DFT results

K<sub>5</sub>CuSb<sub>2</sub> in R-3m, No. 166 / r2SCAN+rVV10 / field gradient Vzz (Cu): -8.43 ×10²¹ V/m² / field gradient's asymmetry (Cu): 0.00 / quadrupole coupling size (Cu): 44.9 MHz / highest NQR line (Cu): 22.4 MHz / field gradient Vzz (Sb): 0.77 ×10²¹ V/m² / field gradient's asymmetry (Sb): 0.00
NaCePu<sub>2</sub>S<sub>4</sub> in P2/m, No. 10 / DFT (r2SCAN) / states at the Fermi level per eV per atom of its element (Ce 5d): 0.23 / states at the Fermi level per eV per atom of its element (Ce 4f): 0.24 / states at the Fermi level per eV per atom of its element (Pu 6d): 0.18 / states at the Fermi level per eV per atom of its element (Pu 5f): 1.30 / states at the Fermi level per eV per atom of its element (S 3p): 0.030
CaPt<sub>2</sub>Si in P6<sub>2</sub>22, No. 180 / DFT (r2SCAN) / interband ε2 (3 eV): 12 / interband ε2 (5 eV): 6.3
ScRh<sub>2</sub>PdB in P4/mmm, No. 123 / DFT (r2SCAN) / unscreened plasma energy of free electrons: 1.53 eV / least unscreened plasma energy over polarisations: 1.03 eV / lowest plasmon: 13.90 eV / sunlight absorbed by an opaque piece: 43 % / daylight through a 10 nm film: 14 % / width of hyperbolic range: 0.00 eV